Simulation summary

Calculations on K2MnGeTe4 in I-42m with r2SCAN with spin–orbit coupling yield a local orbital moment on Mn for spin quantisation along the c axis of 0.023 μ_B and a μ_orb of Mn (spins ∥ a) of 0.027 μ_B.
With r2SCAN with HSE06 band edges, we obtain for a substitutional lead impurity at the bismuth site (PbBi) in Bi3ScO6 in R-3 (under the most favorable growth conditions for the defect) an E_form at the VBM (q = +1) of -0.35 eV.
With HSE06 with spin–orbit coupling, we obtain for ordered Hg0.5Cd0.5Te0.5S0.5 in R3m an intrinsic Seebeck coefficient at 300 K of -13 μV K⁻¹ and an intrinsic Seebeck coefficient at 600 K of -19 μV K⁻¹.
Calculations on PtIrTe6 in R-3 with r2SCAN+rVV10 yield an EFG tensor eigenvalue Vzz for Pt of -2.60 ×10²¹ V/m², a Pt quadrupolar asymmetry parameter ηQ of 0.00, an EFG tensor eigenvalue Vzz for Ir of -3.40 ×10²¹ V/m², an Ir quadrupolar asymmetry parameter ηQ of 0.00, a size of the Ir NMR quadrupolar coupling CQ of 67.2 MHz and a position of the highest-frequency peak in the iridium NQR spectrum of 33.6 MHz.
With DFT (r2SCAN), we obtain for Sc5Pd2Au in I4/mcm a size of the Au NMR quadrupolar coupling CQ of 158 MHz and a position of the highest-frequency peak in the gold NQR spectrum of 79.0 MHz.
With DFT (r2SCAN), we obtain for Fe52B32Co16 glass (remark: a learned potential made the glass; the density missed its lab check) a mean coordination by solid-angle shells of 11.875 and a mean bond length by solid-angle shells of 2.379 Å.
Calculations on BaPtAg in P-6m2 with DFT (r2SCAN) yield an EFG tensor eigenvalue Vzz for Pt of 18.3 ×10²¹ V/m² and a Pt quadrupolar asymmetry parameter ηQ of 0.00.
With DFT (r2SCAN), we obtain for Zr2IrGa3 in Cm an EFG tensor eigenvalue Vzz for Ir of 13.7 ×10²¹ V/m², an Ir quadrupolar asymmetry parameter ηQ of 0.96, a size of the Ir NMR quadrupolar coupling CQ of 270 MHz and a position of the highest-frequency peak in the iridium NQR spectrum of 154 MHz.
Calculations on the 2D heterostructure SnSe/PbI2 with HSE06 with a spin-orbit shift yield a calculated band gap Eg of PbI2 of 2.450 eV and a calculated band gap Eg of SnSe of 1.510 eV.
Calculations on VNi3Ir in Cm with DFT (r2SCAN) yield a size of the Ir NMR quadrupolar coupling CQ of 205 MHz and a position of the highest-frequency peak in the iridium NQR spectrum of 103 MHz.
With r2SCAN+rVV10, we obtain for NaBaH in P4/nmm a barium 5d density of states at the Fermi energy per eV per barium atom of 0.37 and a hydrogen 1s density of states at the Fermi energy per eV per hydrogen atom of 0.014.
Calculations on Sr3CaIr2O9 in P21/c with DFT (r2SCAN) yield a spin-wave exchange stiffness D of 154 meV Å² and an A_exch of 1.2 pJ/m.
With evGW0, we obtain for tetragonal scheelite bismuth vanadium tetraoxide (r²SCAN-relaxed geometry) a calculated energy gap of 3.62 eV.
Calculations on Na3BaEu2BiSb2 in Amm2 with r2SCAN+U yield an AFM–PM transition temperature TN of 19 K, a mean-field transition temperature TMF of 26 K, a Curie–Weiss temperature of -21 K and a spin-wave bandwidth of 2.2 meV.
With DFT (r2SCAN), we obtain for the 197Au Mössbauer spectrum of Ti3CoAu in Cmcm a nuclear quadrupole splitting of Au of -1.55 mm/s, an EFG tensor eigenvalue Vzz for Au of -14.4 ×10²¹ V/m² and an Au quadrupolar asymmetry parameter ηQ of 0.26.
Calculations on NiCuAu in Cmcm with DFT (r2SCAN) yield an EFG tensor eigenvalue Vzz for Au of 5.03 ×10²¹ V/m², an Au quadrupolar asymmetry parameter ηQ of 0.36, a size of the Au NMR quadrupolar coupling CQ of 66.6 MHz and a position of the highest-frequency peak in the gold NQR spectrum of 34.0 MHz.